Task: estimate the DFT (r2SCAN) result for an O atom (bonded to 2 In and 2 Zn; 2.96 Å from the defect) at an O vacancy with one H 3.3 Å away (charge -1; as H on metal; the missing O was bonded to 3 In and 1 Zn; the metals nearest to the vacant site are In at 1.8 Å, In at 1.9 Å, In at 2.0 Å, In at 3.4 Å and In at 3.5 Å) in amorphous In-Zn-O with In:Zn = 2:1 (remark: such values missed their lab check; a learned potential made the glass; metals trap two of the electrons, and in HSE06 such forms are almost never as stable as charge +1; the sign means little, as η is near 1).
Answer: ¹⁷O quadrupolar coupling constant C_Q 2.77 MHz and EFG tensor asymmetry 1

Task: estimate the LAK on r2SCAN geometries result for an O atom (bonded to 1 In, 1 Ga and 2 Zn; 3.34 Å from the defect) at an O vacancy (charge +2; the missing O was bonded to 1 Ga and 3 Zn; nearest metals Zn at 2.2 Å, Ga at 2.2 Å, Zn at 2.2 Å, Zn at 2.6 Å and Ga at 3.2 Å) in non-crystalline In–Ga–Zn oxide with [In]:[Ga]:[Zn] = 2:1:3 (remark: such values missed their lab check; a learned potential made the glass; includes a lasting rearrangement of the glass).
Answer: ¹⁷O quadrupolar coupling constant C_Q -1.54 MHz

Task: estimate the DFT (r2SCAN) result for an O atom (bonded to 4 Zn at 1.83 to 2.13 Å) in amorphous In-Zn-O with In:Zn = 1:2 (undefected host, quenched structure no. 6) (remark: such values missed their lab check; a learned potential made the glass).
Answer: ¹⁷O quadrupolar coupling constant C_Q 2.29 MHz and EFG tensor asymmetry 0.50

Q: What does HSE06 on r2SCAN geometries give for an O atom (bonded to 1 In and 3 Zn at 1.97 to 2.09 Å) in amorphous In-Zn-O with In:Zn = 1:5 (undefected host, quenched structure no. 6) (remark: such values missed their lab check; a learned potential made the glass)?
A: The ¹⁷O quadrupolar coupling constant C_Q is -2.36 MHz.

Q: What does DFT (r2SCAN) give for an O atom (bonded to 1 In, 1 Ga and 1 Zn; to 2 In and 1 Ga without the defect; 2.22 Å from the defect) at an O vacancy with one H 4.6 Å away (charge +1; as H on metal; the missing O was bonded to 1 In and 3 Zn; the metals nearest to the vacant site are Zn at 1.9 Å, Zn at 2.3 Å, In at 2.6 Å, Zn at 2.9 Å and Ga at 3.2 Å) in InGaZnO₄ (amorphous, quench rate = 270 K/ps) (remark: such values missed their lab check; a learned potential made the glass; includes a lasting rearrangement of the glass)?
A: The ¹⁷O quadrupolar coupling constant C_Q is 3.84 MHz and the EFG tensor asymmetry is 0.36.

Q: What does DFT (r2SCAN) give for an O atom (bonded to 3 Ga; 2.92 Å from the defect) at interstitial H (charge -1; as a hydroxyl; nearest metals Ga at 2.2 Å, In at 2.6 Å, Ga at 2.8 Å, Ga at 2.8 Å and Ga at 3.1 Å) in amorphous In-Ga-O with In:Ga = 1:5 (remark: such values missed their lab check; a learned potential made the glass; metals trap two of the electrons, and in HSE06 such forms are almost never as stable as charge +1; includes a lasting rearrangement of the glass)?
A: The ¹⁷O quadrupolar coupling constant C_Q is 4.48 MHz and the EFG tensor asymmetry is 0.16.

Task: estimate the DFT (r2SCAN) result for an O atom (bonded to 2 Ga and 1 Zn; 3.65 Å from the defect) at an O vacancy holding two H (charge 0; as two H on metals; the missing O was bonded to 1 In, 1 Ga and 1 Zn; nearest metals Zn at 2.1 Å, Ga at 2.2 Å, In at 2.6 Å, Ga at 2.8 Å and Zn at 3.1 Å) in amorphous In-Ga-Zn oxide (In:Ga:Zn = 1:4:1) (remark: such values missed their lab check; a learned potential made the glass).
Answer: ¹⁷O quadrupolar coupling constant C_Q 6.25 MHz and EFG tensor asymmetry 0.22

Q: What does LAK on r2SCAN geometries give for an O atom (bonded to 3 In and 1 Zn; 2.64 Å from the defect) at an O vacancy holding one H (charge +1; as H on metal; the missing O was bonded to 2 In and 2 Zn; nearest metals Zn at 1.7 Å, Zn at 1.8 Å, In at 2.5 Å, In at 2.7 Å and Zn at 3.6 Å) in amorphous In-Ga-Zn oxide (In:Ga:Zn = 3:1:1) (remark: such values missed their lab check; a learned potential made the glass)?
A: The ¹⁷O quadrupolar coupling constant C_Q is 1.45 MHz.

Task: estimate the HSE06 on r2SCAN geometries result for an O atom (bonded to 2 Ga and 1 Zn at 1.81 to 2.11 Å) in non-crystalline In–Ga–Zn oxide with [In]:[Ga]:[Zn] = 2:3:1 (undefected host, quenched structure no. 3) (remark: such values missed their lab check; a learned potential made the glass).
Answer: ¹⁷O quadrupolar coupling constant C_Q -4.36 MHz

Task: estimate the HSE06 on r2SCAN geometries result for an O atom (bonded to 1 Ga and 4 Zn; to 4 Zn without the defect; 3.32 Å from the defect) at an O vacancy (charge 0; the missing O was bonded to 4 Zn; nearest metals Zn at 1.5 Å, Zn at 1.6 Å, Zn at 1.9 Å, Zn at 2.2 Å and Zn at 3.1 Å) in amorphous Ga-Zn-O with Ga:Zn = 1:2 (remark: such values missed their lab check; a learned potential made the glass; the sign means little, as η is near 1).
Answer: ¹⁷O quadrupolar coupling constant C_Q -1.17 MHz

Task: estimate the DFT (r2SCAN) result for an O atom (bonded to 3 Ga; 3.59 Å from the defect) at interstitial H (charge +1; as a hydroxyl; nearest metals Ga at 2.4 Å, Ga at 2.4 Å, Ga at 2.8 Å, Ga at 3.0 Å and Ga at 3.3 Å) in amorphous form of Ga₂O₃ (remark: such values missed their lab check; a learned potential made the glass).
Answer: ¹⁷O quadrupolar coupling constant C_Q 5.75 MHz and EFG tensor asymmetry 0.48

Task: estimate the LAK on r2SCAN geometries result for an O atom (bonded to 2 Ga and 1 Zn; 3.34 Å from the defect) at an O vacancy (charge +2; the missing O was bonded to 3 Ga; nearest metals Ga at 2.2 Å, Ga at 2.5 Å, Ga at 2.6 Å, Ga at 3.1 Å and Zn at 3.1 Å) in amorphous Ga-Zn-O with Ga:Zn = 5:1 (remark: such values missed their lab check; a learned potential made the glass).
Answer: ¹⁷O quadrupolar coupling constant C_Q 4.99 MHz